{"compound": "Zr2TiNi3PdAs4", "space_group": "Pm", "method": "DFT (r2SCAN)", "Ti-site Vzz [×10²¹ V/m²]": -1.81, "EFG asymmetry parameter η at the Ti site": 0.13, "unsigned quadrupole coupling constant (QCC) of Ti [MHz]": 10.8, "highest-frequency Ti NQR line [MHz]": 2.31}
{"compound": "Ag3InAl", "space_group": "P2_1/c", "method": "DFT (r2SCAN)", "In-site Vzz [×10²¹ V/m²]": 1.78, "EFG asymmetry parameter η at the In site": 0.85, "unsigned quadrupole coupling constant (QCC) of In [MHz]": 33.2, "highest-frequency In NQR line [MHz]": 5.20, "Al-site Vzz [×10²¹ V/m²]": -0.50, "EFG asymmetry parameter η at the Al site": 0.73}
{"compound": "MgAg14Al", "space_group": "Amm2", "method": "DFT (r2SCAN)", "Al-site Vzz [×10²¹ V/m²]": -0.49, "EFG asymmetry parameter η at the Al site": 0.70, "unsigned quadrupole coupling constant (QCC) of Al [MHz]": 1.73, "highest-frequency Al NQR line [MHz]": 0.482}
{"compound": "VNiPd4", "space_group": "C2/m", "method": "DFT (r2SCAN)", "V-site Vzz [×10²¹ V/m²]": -1.50, "EFG asymmetry parameter η at the V site": 0.72, "unsigned quadrupole coupling constant (QCC) of V [MHz]": 1.89, "highest-frequency V NQR line [MHz]": 0.383, "Ni-site Vzz [×10²¹ V/m²]": -2.35, "EFG asymmetry parameter η at the Ni site": 0.02}
{"compound": "Fr2CrBr4", "space_group": "I4/mmm", "method": "r²SCAN+U+rVV10", "Fr-site Vzz [×10²¹ V/m²]": 0.67, "EFG asymmetry parameter η at the Fr site": 0.00, "Cr-site Vzz [×10²¹ V/m²]": 4.31, "EFG asymmetry parameter η at the Cr site": 0.00, "unsigned quadrupole coupling constant (QCC) of Cr [MHz]": 15.6, "highest-frequency Cr NQR line [MHz]": 7.82}
{"compound": "BaScAsH2", "space_group": "Cmcm", "method": "DFT (r2SCAN)", "Ba-site Vzz [×10²¹ V/m²]": -3.66, "EFG asymmetry parameter η at the Ba site": 0.70, "unsigned quadrupole coupling constant (QCC) of Ba [MHz]": 20.9, "highest-frequency Ba NQR line [MHz]": 11.3, "Sc-site Vzz [×10²¹ V/m²]": -1.27, "EFG asymmetry parameter η at the Sc site": 0.05}
{"compound": "K3Ac3SnS8", "space_group": "R-3m", "method": "r²SCAN+rVV10", "Sn-site Vzz [×10²¹ V/m²]": -0.78, "EFG asymmetry parameter η at the Sn site": 0.00}
{"compound": "cobaltous carbonate (CoCO3)", "space_group": "R-3c", "method": "r²SCAN+U", "O-site Vzz [×10²¹ V/m²]": 12.0, "EFG asymmetry parameter η at the O site": 0.99, "unsigned quadrupole coupling constant (QCC) of O [MHz]": 7.45, "highest-frequency O NQR line [MHz]": 1.98}
{"compound": "ordered Sr0.5Ca0.5Ir2", "space_group": "F-43m", "method": "DFT (r2SCAN)", "Sr-site Vzz [×10²¹ V/m²]": 0.00, "Ca-site Vzz [×10²¹ V/m²]": 0.00}
{"compound": "LaAuZnAl2", "space_group": "I-4m2", "method": "DFT (r2SCAN)", "La-site Vzz [×10²¹ V/m²]": 2.57, "EFG asymmetry parameter η at the La site": 0.00, "unsigned quadrupole coupling constant (QCC) of La [MHz]": 12.8, "highest-frequency La NQR line [MHz]": 2.74, "Zn-site Vzz [×10²¹ V/m²]": -3.49, "EFG asymmetry parameter η at the Zn site": 0.00}
{"compound": "SrIr", "space_group": "P63/mmc", "method": "r²SCAN+rVV10", "Sr-site Vzz [×10²¹ V/m²]": -2.50, "EFG asymmetry parameter η at the Sr site": 0.00, "unsigned quadrupole coupling constant (QCC) of Sr [MHz]": 18.5, "highest-frequency Sr NQR line [MHz]": 3.08}
{"compound": "Sr3CaIrO6", "space_group": "R-3c", "method": "DFT (r2SCAN)", "Sr-site Vzz [×10²¹ V/m²]": -5.60, "EFG asymmetry parameter η at the Sr site": 0.53, "unsigned quadrupole coupling constant (QCC) of Sr [MHz]": 41.3, "highest-frequency Sr NQR line [MHz]": 6.73, "Ca-site Vzz [×10²¹ V/m²]": -5.76, "EFG asymmetry parameter η at the Ca site": 0.08}
{"compound": "La2NiRh2Si3", "space_group": "Amm2", "method": "DFT (r2SCAN)", "Ni-site Vzz [×10²¹ V/m²]": 8.21, "EFG asymmetry parameter η at the Ni site": 0.26, "unsigned quadrupole coupling constant (QCC) of Ni [MHz]": 32.2, "highest-frequency Ni NQR line [MHz]": 16.3}
{"compound": "KCuZrTe2Se", "space_group": "Cmcm", "method": "r²SCAN+rVV10", "Te-site Vzz [×10²¹ V/m²]": 7.69, "EFG asymmetry parameter η at the Te site": 0.76, "Se-site Vzz [×10²¹ V/m²]": 5.21, "EFG asymmetry parameter η at the Se site": 0.80}
{"compound": "CaCuSbSe3", "space_group": "P2_1/m", "method": "DFT (r2SCAN)", "Ca-site Vzz [×10²¹ V/m²]": 0.97, "EFG asymmetry parameter η at the Ca site": 0.01, "unsigned quadrupole coupling constant (QCC) of Ca [MHz]": 0.957, "highest-frequency Ca NQR line [MHz]": 0.205, "Cu-site Vzz [×10²¹ V/m²]": 2.38, "EFG asymmetry parameter η at the Cu site": 0.16}
{"compound": "KYCdBr6", "space_group": "P-31c", "method": "r²SCAN+rVV10", "Cd-site Vzz [×10²¹ V/m²]": -0.37, "EFG asymmetry parameter η at the Cd site": 0.00, "Br-site Vzz [×10²¹ V/m²]": -12.3, "EFG asymmetry parameter η at the Br site": 0.58, "unsigned quadrupole coupling constant (QCC) of Br [MHz]": 92.1, "highest-frequency Br NQR line [MHz]": 48.6}
{"compound": "CoSbTe", "space_group": "P2_13", "method": "DFT (r2SCAN)", "Co-site Vzz [×10²¹ V/m²]": -4.15, "EFG asymmetry parameter η at the Co site": 0.00, "unsigned quadrupole coupling constant (QCC) of Co [MHz]": 42.2, "highest-frequency Co NQR line [MHz]": 9.04, "Sb-site Vzz [×10²¹ V/m²]": 30.6, "EFG asymmetry parameter η at the Sb site": 0.00}
{"compound": "Ti3NbGa2N2", "space_group": "P3m1", "method": "DFT (r2SCAN)", "Nb-site Vzz [×10²¹ V/m²]": 2.78, "EFG asymmetry parameter η at the Nb site": 0.00, "unsigned quadrupole coupling constant (QCC) of Nb [MHz]": 21.5, "highest-frequency Nb NQR line [MHz]": 3.59}
{"compound": "MgTa2Ni9", "space_group": "P4/mmm", "method": "DFT (r2SCAN)", "Mg-site Vzz [×10²¹ V/m²]": 0.01, "Ta-site Vzz [×10²¹ V/m²]": 1.20, "EFG asymmetry parameter η at the Ta site": 0.00, "unsigned quadrupole coupling constant (QCC) of Ta [MHz]": 91.9, "highest-frequency Ta NQR line [MHz]": 19.7}
{"compound": "NaLiNpSe3", "space_group": "P2_1/m", "method": "r²SCAN+rVV10", "Na-site Vzz [×10²¹ V/m²]": 0.198, "EFG asymmetry parameter η at the Na site": 0.58, "unsigned quadrupole coupling constant (QCC) of Na [MHz]": 0.499, "highest-frequency Na NQR line [MHz]": 0.263, "Li-site Vzz [×10²¹ V/m²]": 0.04, "EFG asymmetry parameter η at the Li site": 0.38}
{"compound": "brownmillerite-type Ca2Cr2O5", "method": "r²SCAN+U", "Ca-site Vzz [×10²¹ V/m²]": 1.89, "EFG asymmetry parameter η at the Ca site": 0.78, "unsigned quadrupole coupling constant (QCC) of Ca [MHz]": 1.86, "highest-frequency Ca NQR line [MHz]": 0.373}
{"compound": "MnRh6SiAs3", "space_group": "P-6m2", "method": "DFT (r2SCAN)", "As-site Vzz [×10²¹ V/m²]": -7.90, "EFG asymmetry parameter η at the As site": 0.90, "unsigned quadrupole coupling constant (QCC) of As [MHz]": 59.4, "highest-frequency As NQR line [MHz]": 33.4}
{"compound": "LaCrN2", "space_group": "Cmce", "method": "DFT (r2SCAN)", "La-site Vzz [×10²¹ V/m²]": -17.3, "EFG asymmetry parameter η at the La site": 0.39, "unsigned quadrupole coupling constant (QCC) of La [MHz]": 86.1, "highest-frequency La NQR line [MHz]": 18.2, "Cr-site Vzz [×10²¹ V/m²]": -5.10, "EFG asymmetry parameter η at the Cr site": 0.22}
{"compound": "Hf6PdBi2", "space_group": "P-62m", "method": "DFT (r2SCAN)", "Pd-site Vzz [×10²¹ V/m²]": 12.2, "EFG asymmetry parameter η at the Pd site": 0.00, "unsigned quadrupole coupling constant (QCC) of Pd [MHz]": 194, "highest-frequency Pd NQR line [MHz]": 58.3, "Bi-site Vzz [×10²¹ V/m²]": -1.27, "EFG asymmetry parameter η at the Bi site": 0.00}